Calculated properties

With HSE06 hybrid DFT, we obtain for neutral antisite zirconium on the magnesium sublattice in Mg$_{4}$Zr$_{5}$ (space group I4/mmm, tetragonal) (27-atom supercell, Zr-rich conditions) (remark: doubtful: it includes the strain energy of another functional's geometry) a defect formation enthalpy ΔH$_{f}$ of 0.1 eV.
Calculations on La$_{3}$As$_{2}$S (100) (space group Immm, orthorhombic) (8.5 Å thick film) with HSE06 hybrid DFT (remark: doubtful: it includes the strain energy of another functional's geometry) yield a surface energy per unit area of 1.2 J/m^2.
Calculations on a neutral indium monovacancy (site 6 of 7) in In$_{7}$P$_{2}$As$_{2}$Sb$_{3}$ (space group P1, triclinic) (28-atom host supercell, chemical potentials taken from the elemental phases) with SCAN (remark: doubtful: it includes the strain energy of another functional's geometry) yield a defect formation enthalpy ΔH$_{f}$ of 2.9 eV.
With HSE06 hybrid DFT, we obtain for LaPtAuSi$_{2}$ (100) (space group P4/nmm, tetragonal) (12.9 Å thick film) a mean density of states in a window of roughly ±0.2 eV centred on E$_{F}$ of 0.358 states/eV per atom.
With HSE06 hybrid DFT, we obtain for a (11-20) film of Ta3TiC4 (about 8 Å thick ({110} on the underlying cubic axes), with W for the outermost Ta) a mean density of states in a window of roughly ±0.2 eV centred on E$_{F}$ of 0.332 states/eV per atom.
Calculations on the (010) surface of TiCoNi2Al2 (space group Cmmm) (18.6 Å film) with HSE06 hybrid DFT yield a workfunction of 5.0 eV.
Calculations on a neutral Au vacancy in Ti2MoAu (space group Fm-3m) (32-atom cell) with HSE12s yield a mean density of states in a window of roughly ±0.4 eV centred on E$_{F}$ of 0.576 states/eV per atom.
With HSE06 hybrid DFT, we obtain for a neutral titanium monovacancy (site 1 of 3) in ZrTi$_{3}$Pt$_{4}$Si$_{4}$ (space group Pm, monoclinic) (24-atom host supercell, chemical potentials taken from the elemental phases) (remark: doubtful: it includes the strain energy of another functional's geometry) a defect formation enthalpy ΔH$_{f}$ of 3.4 eV.
Calculations on Zr substituting for In (site 2 of 2) in InSb-IV (space group Cmcm) (1 in 12) with BEEF-vdW (remark: doubtful: it includes the strain energy of another functional's geometry) yield a ΔE$_{sub}$ of -0.5 eV.
With DFT (PBEsol), we obtain for Tl substituting for Ga in Ir2InGa (space group P4/mmm) (1 in 8) a mean density of states in a window of roughly ±0.4 eV centred on E$_{F}$ of 0.336 states/eV per atom.
Calculations on a neutral Ca vacancy in CaRuCoSi2 (space group I-4m2) (25-atom cell) with HSE06 hybrid DFT yield a mean density of states in a window of roughly ±0.4 eV centred on E$_{F}$ of 0.349 states/eV per atom.
Calculations on nitrogen incorporated on the oxygen sublattice (site 2 of 5) in LuScHfO$_{5}$ (space group Cmc2$_{1}$, orthorhombic) (sublattice concentration 1/20) with optPBE-vdW (remark: doubtful: it includes the strain energy of another functional's geometry) yield a ΔE$_{sub}$ of 5.7 eV.
Calculations on AuAg (10$\bar{1}$1) (space group P$\bar{3}$m1, trigonal) (9.6 Å thick film) with HSE06 hybrid DFT yield a computed energy gap of 0.0 eV.
Calculations on K$_{2}$HfH$_{6}$ (space group P$\bar{6}$2m, hexagonal) with TASK yield an average electron effective mass of 1.79 m0.
With HSE06 hybrid DFT, we obtain for arsenic incorporated on the oxygen sublattice (2-fold site) in wolframite-type indium vanadate (sublattice concentration 1/16) a ΔE$_{sub}$ of 3.3 eV.
With r2SCAN meta-GGA, we obtain for a neutral palladium monovacancy (site 1 of 3) in Zr$_{3}$Pd$_{5}$ (space group P4/mmm, tetragonal) (32 atoms per supercell) an average outward movement of the atoms coordinating the defect site of -0.028 Å and a maximum atomic displacement in the host lattice of 0.033 Å.
With HSEsol+SOC, we obtain for silver incorporated on the platinum sublattice in Sr$_{3}$Pt (space group P312, trigonal) (sublattice concentration 1/6) a mean density of states in a window of roughly ±0.4 eV centred on E$_{F}$ of 0.564 states/eV per atom.
With r2SCAN meta-GGA, we obtain for cadmium incorporated on the indium sublattice (site 1 of 2) in In$_{2}$Al$_{4}$N$_{5}$As (space group P3m1, trigonal) (sublattice concentration 1/6) a ΔE$_{sub}$ of 0.4 eV.
With r2SCAN+D4, we obtain for BaSrTe$_{2}$ (11$\bar{2}$0) (space group R3m, rhombohedral) (11.7 Å thick film) a surface energy per unit area of 0.6 J/m^2.
With HSE06 hybrid DFT, we obtain for SrRhAs (11$\bar{2}$0) (space group P6$_{3}$/mmc, hexagonal) (6.2 Å thick film) a mean density of states in a window of roughly ±0.2 eV centred on E$_{F}$ of 0.454 states/eV per atom.
With BEEF-vdW, we obtain for Ir substituting for Cu in Cu3N (space group Pm-3m) (1 in 24) (remark: doubtful: the moment doesn't fit the electron count, so bands are partly filled on this k-mesh) a net spin magnetization integrated over the cell of 1.111 μB and a largest local magnetic moment (spin contribution) of 0.614 μB.
Calculations on Ag$_{5}$Zn$_{2}$Ga$_{4}$ (space group P$\bar{1}$, triclinic) with SOGGA yield a mean density of states in a window of roughly ±0.4 eV centred on E$_{F}$ of 0.277 states/eV per atom.
Calculations on yttrium incorporated on the strontium sublattice (site 2 of 3) in Sr$_{5}$CaO$_{6}$ (space group C2/m, monoclinic) (x_Y = 5%) with DFT (PBEsol) yield a computed largest eigenvalue gap in the neighborhood of the Fermi level of 3.236 eV and a computed HOMO-LUMO gap of 0.000 eV.
Calculations on In$_{2}$S$_{3}$ (indium(III) sulfide) (space group Imm2, orthorhombic) with r2SCAN meta-GGA yield a formation energy per atom of -0.7 eV atom⁻¹. As measured, In2S3 (I41/amd) has a formation enthalpy of -355.6 kJ/mol, or -0.7371 eV/atom (298 K).
Calculations on a (101)-oriented slab of Zr$_{2}$TiZn$_{3}$ (thickness ≈ 12 Å, indexed as {310} in the underlying cubic cell, Mg substituted for the outermost Zn) with DFT (PBEsol) (remark: doubtful: the cells may be in different spin or electronic states, so their differences needn't come from the stated change) yield a mean density of states in a window of roughly ±0.2 eV centred on E$_{F}$ of 0.759 states/eV per atom.
With r2SCAN meta-GGA, we obtain for Co$_{7}$NiCu$_{4}$ (space group P3m1, trigonal) a mean density of states in a window of roughly ±0.4 eV centred on E$_{F}$ of 0.685 states/eV per atom, a spin polarization near the Fermi level of -41.57 % and a largest local magnetic moment (spin contribution) of 1.793 μB.
Calculations on CaMgCu (10$\bar{1}$0) (space group P$\bar{6}$2m, hexagonal) (19.5 Å thick film) with r2SCAN+D3(BJ)-ATM yield a workfunction of 2.8 eV.
With DFT (PBEsol), we obtain for gallium incorporated on the silicon sublattice in Ta$_{2}$Ni$_{2}$GeSi (space group Pmc2$_{1}$, orthorhombic) (sublattice concentration 1/4) a ΔE$_{sub}$ of 1.1 eV.
With MS-PBEl, we obtain for LaYAgAl (space group F$\bar{4}$3m, cubic) a mean density of states in a window of roughly ±0.2 eV centred on E$_{F}$ of 0.900 states/eV per atom and an average electron speed at the Fermi level of 2.374 10⁵ m/s.
With optB88-vdW, we obtain for Ag substituting for Au (site 1 of 4) in Au4In3Sn3 (space group P3m1) (1 in 12) a mean density of states in a window of roughly ±0.4 eV centred on E$_{F}$ of 0.374 states/eV per atom.
Calculations on SrMgAg$_{2}$In$_{2}$ (11$\bar{2}$0) (space group P$\bar{3}$m1, trigonal) (9.4 Å thick film) with HSE06 hybrid DFT yield a workfunction of 3.7 eV.
Calculations on Ge$_{5}$S$_{2}$Se$_{2}$Te (010) (space group Cm, monoclinic) (5.9 Å thick film) with r2SCAN meta-GGA yield an electron affinity χ of 4.2 eV.